With PBEsol+SOC, we obtain for hexagonal AlMoTiC (P-6m2) (at 8 GPa) an electronic density of states near the Fermi level (within about 0.2 eV) of 0.507 states/eV per atom. With PBE, we obtain for beta-NaFeO2-type zinc germanium nitride (-1.5% uniaxial strain along [010]) an electron effective mass m* of 0.17 m₀. With PBEsol, we obtain for a sheet of InScSTe2 (-1% biaxial strain in its plane) a mean nearest-neighbor separation of 2.728 Å, a distance between the outermost atomic planes of 6.569 Å, a shortest center-to-vertex distance in the Te coordination polyhedron of 2.799 Å and a distance from Te to its farthest first-shell neighbor of 3.074 Å. With MS2, we obtain for monoclinic AlGa2PAs2 (Cm) a directionally averaged hole effective mass (harmonic mean) of 0.219 m₀. Calculations on In2SeS (P3m1) (at 4.5 GPa) with LDA yield an electron effective mass m* of 0.09 m₀. With PET-OMat-S (machine-learned potential), we obtain for monoclinic ordered Ge0.5Si2.5N4 (Pm) (+0.75% biaxial strain in the (001) plane) a mean atomic volume of 11.1 A^3/atom. With PBE, we obtain for rhombohedral TaLi2SbO6 (R3) (at 9 GPa) a volume change of -5.737 %. Calculations on rhombohedral InSbSe3 (R3m) (+1.5% biaxial strain in the (0001) plane) with r2SCAN+D3(BJ) (remark: without LO-TO splitting) yield a highest Γ-point phonon frequency of 204 cm^-1.